Computed values

According to rev-vdW-DF2, a single Cu adatom on the bare anatase TiO2(101) surface (remark: the same calculation in r2SCAN+rVV10 missed its lab check on barriers) has a lowest hopping diffusion barrier of 1.021 eV.

At the HSE06//r2SCAN+rVV10 level, a single Cl adatom on bare α-quartz SiO2(0001), closed by siloxane bridges (remark: the same calculation in r2SCAN+rVV10 missed its lab check on barriers) shows a lowest hopping diffusion barrier of 0.029 eV and a second-lowest directional hopping barrier for surface diffusion of 0.032 eV.

According to r2SCAN+rVV10, a single silver adatom on copper (100) subjected to 3% in-plane biaxial compression (remark: not checked against measurements) has a lowest hopping diffusion barrier of 0.378 eV.

According to PBEsol, a single Cu adatom on Au(100) (remark: the same calculation in r2SCAN+rVV10 missed its lab check on barriers) has a lowest hopping diffusion barrier of 0.906 eV and an activation barrier for atomic exchange between the adatom and the surface layer of 0.385 eV.